| crystal | space group | case | theory | remark | result |
|---|---|---|---|---|---|
| free-standing HfO2 slab (parent phase: tetragonal P42/nmc, orientation: (001), cation layers: 6) | - | top and bottom surfaces each with 2 HCl added per 25 Å², Miller indices of the 3.6 × 3.6 × 5.2 Å cell | r²SCAN on r²SCAN+rVV10 geometries | not checked against measurements | surface formation energy (mean of both faces, relative to the crystal and free HCl at 0 K) -0.1 J/m²; total energy referenced to the bulk monoclinic (P21/c) crystal and isolated HCl molecules at T = 0 K 113.9 meV per cation; bulk energy difference ΔE, parent phase minus monoclinic (P21/c) phase 147.5 meV per cation; ΔE_ads per HCl vs. the bare slab (exothermic if negative) -1.279 eV |
| Al in place of one Pd atom 1.9 Å below the Pd(100) surface | - | - | rev-vdW-DF2 | - | height of Al relative to the top atomic plane of the clean surface -1.89 Å; Δr(Al) relative to the lattice site 0.05 Å; Al–Pd nearest-neighbour distance 2.67 Å; net charge on aluminum (Bader partitioning) 1.86 e; maximum host-atom displacement 0.04 Å |
| zinc-blende boron phosphide | - | Co_B center | r2SCAN | - | Bader charge on Co for defect charge state q = +1 0.16 e |
| bare W(110) surface | - | reaction C5H13O2Si* + H2O → C5H14O2Si + OH* at a full inhibitor layer of trimethoxy(propyl)silane (bound by Si(nPr)(OMe)3 → SiC5H13O2* + CH2O* + ½ H2; 2.0 per nm²), A = 1.48 nm² per cell | r²SCAN+rVV10 | this method missed its lab check on layers' densities and losses; the reference surface relaxed to a lower form | ΔE_rxn (separated reactants → separated products) 0.90 eV |
| gaseous BHMe | - | name: hydrido(methyl)boron | r²SCAN-D4//ωB97X-D3(BJ) | - | first adiabatic ionization energy 7.13 eV |
| layered hexagonal (held flat) AlN with Li on 4.17% of the cation sites and V on 4.17% of the cation sites | - | stress-free, one quasi-random Al44Li2V2N48 cell | LDA | not checked against measurements | ΔE relative to wurtzite 122.0 meV per formula unit |
| aqueous conversion of [Sr(NH2OH)(H2O)7]²⁺ (dodecahedral, singlet, ligand bound by 1 amine N, protonated at O on N) to [Sr(NH2OH)(H2O)6]²⁺ (capped octahedral, singlet, ligand bound by 1 amine N, protonated at O on N) | - | balanced by liquid water; ligand, in any protonation state: hydroxylamine | LC-ωPBE-D3(BJ)/SMD//B3LYP-D4 with no outer waters | not checked against measurements | standard-state Gibbs free energy change (25 °C) 15.3 kJ mol⁻¹ |
| clean (110) surface of RuAl | - | Si atom (bonded to 3 H and N) of intact adsorbed SiH3(NMe2), adsorption density 1.00 nm⁻² | r²SCAN+rVV10 | at best metastable, as a reacted form is lower | length of the shortest silicon–hydrogen bond 1.48 Å; longest Si-H bond distance 1.49 Å; Si–N bond length 1.79 Å; height relative to the topmost heavy atom of the surface before adsorption 3.2 Å |
| zinc-blende gallium phosphide | - | Zr_Ga center, Δμ_i = 0 for all elements, relative to the elemental phases | rev-vdW-DF2 with HSE06 band edges | not checked against measurements | defect formation energy at mid-gap 0.85 eV; most stable charge state with the Fermi level at midgap 1 e |
| rearranged hydroxylated hexagonal La2O3(0001) surface with OH groups, after substitution of F for 5.0 OH per nm² | - | surface area of 1.20 nm² per cell | HSE06//r²SCAN+rVV10 | - | vacuum level shift relative to the unmodified surface, referenced to the electrostatic potential deep in the slab 0.60 eV |
| wurtzite GaN containing 8.33 at.% yttrium relative to total cations | - | 0 GPa, one Ga44Y4N48 quasirandom supercell, spatially uniform +P to −P switching through P6_3/mmc | LDA | not checked against measurements | barrier height for polarization switching 406.8 meV per formula unit; reaction energy of polarization switching, E_final − E_initial, without dopant rearrangement 0.3 meV per formula unit |
| otherwise H-terminated Si(001)-(2×1) | - | reaction NH3(g) → NH2* + H* (dissociative adsorption) at the two atoms of one dimer (bare Ge and bare Ge), A = 2.36 nm² per surface cell | r²SCAN+rVV10 | this method missed its lab check on barriers | surface reaction barrier from the adsorbed reactant, E_act 1.19 eV; relative energy of the transition state (zero = separated reactants) 0.03 eV; reverse activation energy 1.28 eV |
| a-Cu65P35 | - | melt-quench model, fixed atomic positions | LDA + Kubo-Greenwood on PBEsol geometries | the same calculation in r2SCAN missed its lab check on glasses; a learned potential made the glass | residual electrical resistivity 217 μΩ cm |
| Mn3 cluster adsorbed on monolayer WS2 | - | energetically preferred flat adsorption geometry | r²SCAN+rVV10 | - | shortest intracluster Mn–Mn distance 2.81 Å; closest contact with a surface S atom 2.48 Å; overall charge state of the cluster from Bader charge analysis 1.42 e; net spin magnetisation of the cluster by Hirshfeld partitioning 14.1 Bohr magnetons; E_adh (vs. isolated cluster at its as-adsorbed geometry, positive if bound) 2.22 eV |
| bare Cu(111) surface | - | reaction MeSH → SMe* + H* (by S-H scission; MeSH = methanethiol), A = 0.88 nm² per cell | r²SCAN+rVV10 | - | d_TS(S–H) of the bond cleaved in the reaction 1.68 Å; lower bound on the imaginary frequency of the transition state 932 cm-1; zero-point energy correction to the transition-state energy relative to the separated reactants -0.12 eV |
| H-covered Ru(0001) (θ = 1 ML, fcc sites) | - | N atom (in C5H9N2, which has no bond to the surface; bonded to 3 C; one of 2 alike) of reacted 1,3-dimethylimidazol-2-ylidene (turned into C5H9N2 (with H from the slab, with no bond to the surface)), adsorption density 0.99 nm⁻² | r²SCAN ΔSCF on r²SCAN+rVV10 geometries | not checked against measurements; other products may be lower | initial-state part of the N 1s shift (relative to N bonded to 3 C in gaseous IMe, after adding the adsorbate-free surface's work function) 3.84 eV |
| regular network O atom close to the interface of amorphous HfO2 on amorphous InGaZn4O7 | - | 4.0 Å into the amorphous InGaZn4O7 from interface 2, total charge +1, reaction: O-H → H on another O, sought towards the channel's middle | r2SCAN | one path at one site in one model; not checked against measurements | activation energy of the forward reaction 0.41 eV; reverse activation energy 0.17 eV; total-energy change from initial to final state 0.24 eV |
| amorphous SiO2 with one added Ge atom | - | averaged over the lowest-energy site in each cell | r²SCAN+rVV10 on r²SCAN geometries | not checked against measurements; a learned potential made the glass; charge or spin leaves the guest in some cells; inside a band | (+3/+2) charge transition level above the VBM -1.39 eV |
| RuO(OH)2⁻ formation by electron attachment to gas-phase RuO2(OH)2 with loss of a neutral oxygen atom | - | - | B2GP-PLYP-D3(BJ)//ωB97X-D3(BJ) | not checked against measurements | thermochemical threshold at 0 K 2.58 eV |
| Ag atom occupying an W site in amorphous Ta40W35Si25 | - | averaged over sites | r2SCAN | not checked against measurements; a learned potential made the glass; only 2 sites gave a value | substitutional energy with respect to bulk silver and bulk tungsten 1.15 eV |
| isolated neutral Ne–Re atom pair | - | lowest potential curve found, separated-atom asymptote set to zero | scalar-relativistic Hartree-Fock | not checked against measurements; lacks spin-orbit coupling, which matters here | energy relative to the separated atoms at R = 1.5 Å 11.37 eV; energy relative to the separated atoms at R = 1.6 Å 7.753 eV; energy relative to the separated atoms at R = 1.8 Å 3.856 eV; energy relative to the separated atoms at R = 2 Å 2.110 eV; energy relative to the separated atoms at R = 2.2 Å 1.242 eV; energy relative to the separated atoms at R = 2.4 Å 0.759 eV |
| gas-phase dissociative ionization e⁻ + Sb(NMe2)3 → Sb(NMe2)2⁺ + NMe2 + 2 e⁻ | - | - | ωB97M-V//ωB97X-D3(BJ) | not checked against measurements | thermochemical threshold at 0 K 8.39 eV |
| otherwise Br-covered Si(001)-2×1 | - | reaction AsH3(g) → AsH2* + H* (dissociative adsorption) at the two atoms of one dimer (bare Si and bare Si), 2.36 nm² cell | HSE06-D3(BJ)//r²SCAN+rVV10 with a CCSD(T) cluster correction | not checked against measurements | adsorption energy before reaction (negative if bound) -1.21 eV; energy change on going from the separated reactants to the product -2.67 eV |
| niobium (Nb) | Im-3m, #229 | Sc_Nb center | LAK + defect scattering theory | - | dilute-limit defect resistivity per at.% 2.68 μΩ cm per at.% |